1. Mo(C6H6)2 adsorbed on Mo(111): detailed balance with unit sticking on optB88-vdW//rev-vdW-DF2 (remark: the same calculation in rev-vdW-DF2 missed its lab check on binding energies) log10 k_des (s⁻¹) at 200 °C 1.5, log10 k_des (s⁻¹) at 300 °C 4.1, log10 k_des (s⁻¹) at 400 °C 5.8
2. gaseous PtCp(OH), name: (cyclopentadienyl)(hydroxo)platinum: ωB97M-V//ωB97X-D3(BJ) (remark: not checked against measurements; spin-contaminated) VDE of the anion after isomerisation 2.35 eV
3. substitutional Al on Mo sites at the MoSi2(110)/TiN(111) interface (tetragonal MoSi2, Ti-terminated TiN), Γ = 1/0.71 atoms/nm², 4:9 interface supercell, twisted by 0.1°, TiN lattice strained 0.9% and 0.6%: r²SCAN (remark: this method missed its lab check; an idealized interface, with no sites tried inside the TiN; the conductor would break within itself first) Rice-Wang change in work of separation per solute atom, solute on the TiN fracture surface (negative if embrittling) 0.00 eV, areal change in work of separation caused by the solute (negative if embrittling), solute on the TiN fracture surface 0.00 J m-2
4. the gas-phase ion-pair formation e⁻ + VMe → V⁺ + CH3⁻ + e⁻: PBE0-D3(BJ)//ωB97X-D3(BJ) (remark: not checked against measurements) thermochemical threshold at 0 K 9.07 eV
5. homogeneous gas reaction in which MoCl5 and Al(CH3)3 swap ligands to yield Mo(CH3)Cl4 and Al(CH3)2Cl: ωB97M-V//ωB97X-D3(BJ) (remark: not checked against measurements) 298 K reaction enthalpy -99.8 kJ/mol, Gibbs free energy of reaction at 100 °C and 1 bar -103.2 kJ/mol, Gibbs free energy of reaction at 200 °C and 1 bar -104.3 kJ/mol, Gibbs free energy of reaction at 300 °C and 1 bar -105.4 kJ/mol, Gibbs free energy of reaction at 400 °C and 1 bar -106.5 kJ/mol
6. amorphous In-Ga-Zn oxide (In:Ga:Zn = 4:2:3), In atom (with a share of the trapped electrons; neighbours O at 2.10, 2.25 and 2.25 Å; nearest metal Zn at 2.67 Å; 2.65 Å from the defect) at interstitial H (charge -1; as a hydroxyl; nearest metals Zn at 2.5 Å, In at 2.5 Å, In at 2.5 Å, In at 2.7 Å and Zn at 2.9 Å): HSE06 on r2SCAN geometries (remark: such values missed their lab check, which had only other elements; a learned potential made the glass; it may ionize in a larger cell; metals trap two of the electrons, and in HSE06 such forms are almost never as stable as charge +1) nuclear quadrupole interaction constant C_Q(¹¹⁵In) -395 MHz, EFG asymmetry parameter η 0.73
7. hydroxylated bixbyite In2O3 (111) slab, 3.4 bridging OH per nm², 0.6 OH per nm² replaced by Br, simulation cell with a 1.78 nm² cross-section parallel to the surface: rev-vdW-DF2//r2SCAN+rVV10 ΔV_vac relative to the unmodified surface, referenced to the bulk-like potential in the slab interior 0.35 eV
8. isolated neutral As–Rb atom pair, pair energy minus the sum of the isolated-atom energies, lowest state found: scalar-relativistic Hartree-Fock (remark: not checked against measurements) E_int at R = 1.3 Å 51.11 eV, E_int at R = 1.4 Å 35.41 eV, E_int at R = 1.5 Å 24.80 eV, E_int at R = 1.6 Å 17.63 eV, E_int at R = 1.8 Å 9.452 eV, E_int at R = 2 Å 5.535 eV
9. O interstitial at the asymmetric 77° (9 -5 -4 -3)/(-3 8 -5 -7) grain boundary in hcp Ru, rank 2 among 116 sites, lowest MLIP energy first, solute density 1.09 nm⁻²: r2SCAN + Landauer transport (remark: this method missed its lab check on pure metals' clean boundaries) solute contribution to the specific grain boundary resistance 0.053 fΩ m², area-specific resistance 0.757 fΩ m², ⟨R⟩ for electrons impinging from the (9 -5 -4 -3) grain 52.9 %, ⟨R⟩ for electrons impinging from the (-3 8 -5 -7) grain 56.4 %, areal Landauer conductance 0.7222 ×10¹⁵ S/m²
10. ferromagnetic Ni(111) slab with one Sn-for-Ni substitution 4.0 Å below the surface: rev-vdW-DF2 (remark: this method missed its lab check on pure metals) substitution energy (Sn taken from solid α-Sn, Ni returned to ferromagnetic solid Ni) -0.02 eV
11. gaseous SnMe(tBu), name: (tert-butyl)(methyl)tin: ωB97M-V//ωB97X-D3(BJ) (remark: not checked against measurements) adiabatic electron affinity (EA_a) 0.89 eV
12. OH-covered Al/Sc-terminated Al3Sc(111), 1.16 nm² of surface per periodic cell: rev-vdW-DF2 (remark: not checked against measurements; the surface itself rearranges; at best metastable in rev-vdW-DF2) mean formation energy per adsorbate at 15.5 per nm², against H2O(g) and H2(g) -1.26 eV
13. amorphous Al2O3/amorphous SiO2 heterostructure, O atom (bonded to 4 Al at 1.80 to 2.13 Å; 2.4 Å into the amorphous Al2O3 from the interface) in a stack: r2SCAN ΔSCF on HSE06 geometries (remark: atoms' shifts narrowly missed their lab check; one small model of the interface) ΔBE(O 1s) vs. the amorphous Al2O3 interior mean -0.01 eV
14. one sodium atom on an unsupported 1T-PtS2 monolayer with two sulfur vacancies, one on each side, at the closest possible distance, at the saddle point for penetration through the sheet: r2SCAN+rVV10 energy penalty for distorting the sheet 2.81 eV
15. H diffusion along the Σ5 (310)[001] symmetric tilt grain boundary in fcc Ag: GGA-PBEsol (remark: the same calculation in r2SCAN missed its lab check) relative energy of substitutional H, referenced to the most stable H state there 0.55 eV, energy difference between interstitial H and the most stable state of H there 0.00 eV
16. gaseous MoCpF, name: (cyclopentadienyl)fluoromolybdenum: PBE0-D3(BJ)//ωB97X-D3(BJ) (remark: not checked against measurements) ionisation energy (vertical) 6.71 eV, adiabatic ionisation potential (AIP) 6.58 eV, EA_vert 0.34 eV, adiabatic electron affinity (EA_a) 0.39 eV, vertical detachment energy of the anion 0.40 eV
17. gaseous In(NEtMe)2⁺, singlet, cation of: bis(ethylmethylamido)indium: ωB97X-D3(BJ) (remark: the ion is at best metastable) center-to-ligand In-N separation 1.928 Å, N-In-N bond angle 178 degrees
18. isolated neutral Na–Ag atom pair, pair energy minus the sum of the isolated-atom energies, lowest state found: scalar-relativistic MP2 (remark: not checked against measurements) E_int at R = 0.2 Å 9487.7 eV, E_int at R = 0.25 Å 5827.0 eV, E_int at R = 0.3 Å 3819.0 eV, E_int at R = 0.35 Å 2650.6 eV, E_int at R = 0.4 Å 1908.5 eV, E_int at R = 0.45 Å 1383.2 eV
19. cubic BAs, arsenic on the boron site, charge 0, atom: As with 4 As at 2.40 to 2.43 Å, part of the defect: HSE06 ΔSCF on r2SCAN geometries (remark: such values missed their lab check) E_B(As 3d) − E_B(As 3d, perfect crystal) -0.27 eV
20. the aqueous cleavage of the Si-O bond of SiF3-OSi(CH3)3 (a cluster model of a silylated oxide or low-k film) by F⁻, 3 further explicit waters, etchant at 1 mol/L, associative path: ωB97M-V/SMD//B3LYP-D4 (remark: this method missed its lab check; no saddle was found, so a constrained structure stands in for it) relative Gibbs energy of TS1 (Si-F formation, 25 °C, separated reactants taken as zero) 34.8 kJ/mol
21. gas-phase dissociative ionization e⁻ + Ru(CO)3(CNMe) → Ru(CO)2(CNMe) + CO⁺ + 2 e⁻, CNMe: methyl isocyanide: ωB97M-V//ωB97X-D3(BJ) (remark: not checked against measurements) thermochemical threshold at 0 K 15.86 eV
22. gas-phase abstraction Ru(cymene)(tmm) + OH → Ru(cyclo[C(CH(CH3)2)CHCHC(CH2)CHCH])(tmm) + H2O, cymene: p-cymene, tmm: trimethylenemethane: transition-state theory with Eckart tunneling on PW6B95-D3(BJ)//ωB97X-D3(BJ) (remark: not checked against measurements; overstated, as the saddle lies below the reactants) log10(k_∞/cm³ molecule⁻¹ s⁻¹) at 100 °C -9.3, log10(k_∞/cm³ molecule⁻¹ s⁻¹) at 200 °C -9.6, log10(k_∞/cm³ molecule⁻¹ s⁻¹) at 300 °C -10.2, log10(k_∞/cm³ molecule⁻¹ s⁻¹) at 400 °C -10.6
23. gas-phase protolysis MoH2Cp2 + HCl → MoHCp2Cl + H2: transition-state theory with Eckart tunneling on ωB97M-V//ωB97X-D3(BJ) (remark: this method missed its lab check on rates) log10(k_∞/cm³ molecule⁻¹ s⁻¹) at 100 °C -27.7, log10(k_∞/cm³ molecule⁻¹ s⁻¹) at 200 °C -24.5, log10(k_∞/cm³ molecule⁻¹ s⁻¹) at 300 °C -22.4, log10(k_∞/cm³ molecule⁻¹ s⁻¹) at 400 °C -20.9
24. SiH adsorbed on Rh(111): rev-vdW-DF2 net atoms-in-molecules (AIM) charge of the adsorbate 0.89 e, adsorption-induced work function change at a coverage of one adsorbate per 1.01 nm² -0.19 eV, upper end of the adsorbate's harmonic vibrational spectrum 2091 cm^-1
25. gaseous pentaethoxoniobium (Nb(OEt)5), C atom (bonded to 3 H and C; one of 5 alike), free molecule: r2SCAN+rVV10 r(C-H) 1.09 Å, bond distance R(C–C) 1.52 Å
26. gaseous Co(CH3C(O)CHC(CH2)O)(acac), acac: acetylacetonate: ωB97X-D3(BJ) net dipole moment 0.53 D
27. a-SiO2 (4.1 OH/nm²), reaction O-[C3H9Si]* + AlMe2(OiPr) → O-AlMe(OiPr)* + [C3H9Si]Me (AlMe2(OiPr) = isopropoxodimethylaluminium) at a full inhibitor layer of (dimethylamino)trimethylsilane (bound by SiMe3(NMe2) + H* → SiC3H9* + C2H7N; 2.8 per nm²), cell footprint 1.45 nm²: optB88-vdW//r2SCAN+rVV10 (remark: not checked against measurements; one patch of a glass that a learned potential made; the slab has a lower form) apparent activation energy relative to the separated reactants 0.77 eV, surface reaction barrier starting from the adsorbed state 1.59 eV, ΔE, separated reactants → adsorbed products -1.19 eV, net reaction energy with reactants and products at infinite separation -0.51 eV
28. (110) facet of MgF2, reaction Mg* + 2 F* + SiCl4(g) → Mg vacancy + MgFCl(g) + SiFCl3(g) at a top Mg atom (originally bonded to 5 F), simulation cell with a 1.58 nm² cross-section parallel to the surface: RPBE//r2SCAN+rVV10 (remark: r2SCAN+rVV10 missed its lab check on which materials etch) overall reaction energy per atom removed 3.73 eV
29. gaseous Ga(allyl)Me, name: (allyl)(methyl)gallium: ωB97M-V without VV10//ωB97X-D3(BJ) (remark: not checked against measurements) mean electronic polarisability at zero frequency 13.8 Å³
30. B at the Σ3 (112)[1-10] symmetric tilt grain boundary in bcc W, one solute atom per 0.74 nm²: GGA-PBEsol (remark: the same calculation in r2SCAN missed its lab check) E_seg,min (from a bulk W interstitial site, negative if bound) -1.64 eV
31. AlN (10-10) surface, otherwise clean, reaction H* + H* → H2(g) (recombinative desorption) at two bonded surface atoms (Al-H and N-H), cell cross-section 1.23 nm² parallel to the surface: r2SCAN+rVV10 d(H–H) at the TS (bond formed) 0.93 Å, TS bond length of the Al–H bond that is cleaved 1.83 Å, TS bond length of the N–H bond that is cleaved 1.58 Å, lower bound on the size of the imaginary frequency along the reaction coordinate at the TS 921 cm^-1
32. gaseous MgCp2(AsH3): PBE0-D3(BJ) distance from the central Mg to the ligand C atom 2.320 Å, distance from the central Mg to the ligand As atom 5.605 Å, intrinsic atomic orbital charge on the central Mg 1.79 e, atoms-in-molecules (AIM) charge of the central Mg atom 1.71 e